LiFeCrOsO6 [R3, #146]; r²SCAN; ρ 6.62 g/cm³; atomization energy per atom 5.21 eV atom⁻¹